Computed values

Within DFT (r2SCAN), CaAgPdF6 (C2/c, no. 15) is found to have an elastic tensor component C44 of 16.4 GPa, an elastic tensor component C55 of 15.0 GPa, an elastic tensor component C66 of 12.4 GPa, an elastic tensor component C15 of -1.1 GPa, an elastic tensor component C25 of -6.1 GPa and an elastic tensor component C35 of -1.8 GPa.
Within r2SCAN+U, BaMn3Ti18O38 (P-1, no. 2) is found to have an elastic tensor component C44 of 88.0 GPa, an elastic tensor component C55 of 91.3 GPa, an elastic tensor component C66 of 82.8 GPa, an elastic tensor component C14 of -12.1 GPa, an elastic tensor component C15 of -12.5 GPa and an elastic tensor component C16 of -8.9 GPa.